formula & space group & case & method & remark & interaction energy of the pair (negative for attraction) [eV] \\
\hline
Co$_8$Ga$_7$Ni & I4/mmm & close dopant pair & GGA-PBEsol & doubtful: the cells may be in different spin or electronic states, so their differences needn't come from the stated change & 0.361 \\